Compound  Space group  Case  Method  Remark  Result  lab value
15R-zinc sulfide  -  biaxial ε∥ = -0.8%, (0001) plane  HSE06 hybrid DFT  -  calculated direct band gap 3.462 eV  unstrained ZnS (zincblende, F-43m): band gap 3.8 eV (direct)
HfNi4  I4/m  -  rev-vdW-DF2  -  average volume per atom 12.4 Å³/atom  -
Ti2AlRh  P4/mmm  -  DFT-LDA  -  formation energy -0.61 eV/atom  -
BGaLi2O4  I-4  -  SCAN+rVV10  doubtful: it includes the strain energy of another functional's geometry  formation energy -2.45 eV/atom  -
SrAg2GaSi  I4mm  -  r2SCAN meta-GGA  -  formation energy -0.32 eV/atom  -
Ba4Mn4Sn3Ge  I4mm  -  MACE-MPA-0 (machine-learned potential)  not the ground state  formation energy -0.25 eV/atom  -
Al2CaGe2  P-3m1  -  rev-vdW-DF2  -  lowest optical-branch frequency at the BZ center (negative for an imaginary mode) 82.08 cm-1  -
SbYZn5  P4/mmm  -  DFT (PBEsol)  -  average volume per atom 19.5 Å³/atom  -
Au8CrZr  P4/m  constrained to the ZrTiAu8 lattice  WC  -  electronic DOS in a window of about ±0.2 eV centered on the Fermi energy 0.415 states/eV per atom; largest single-site spin moment (m_max) 3.537 Bohr magnetons  -
AlCu6Mg  P-6m2  -  DFT (PBEsol)  -  formation energy -0.12 eV/atom  -
K2O6TeTi  Fm-3m  -  r²SCAN+D3(BJ)  without LO-TO splitting  highest Γ-point phonon frequency 839 cm-1  -
LaIrRh  Imma  -  BLYP  doubtful: it includes the strain energy of another functional's geometry  formation energy -0.74 eV/atom  -
ordered Sc0.4Al0.6N  Imm2  -  DD-r²SCANH  -  calculated direct band gap 4.496 eV  -
AgInMg2O4  I-42m  -  SCAN+rVV10  doubtful  hole effective mass (harmonic mean over directions) 2.254 m_e  -
Cd3Hg2S4Te  Imm2  at 1 GPa  Stillinger-Weber (force field)  -  average volume per atom 26.1 Å³/atom  -
NNi6Zn2  Fm-3m  -  r2SCAN meta-GGA  -  electronic DOS in a window of about ±0.2 eV centered on the Fermi energy 0.642 states/eV per atom  -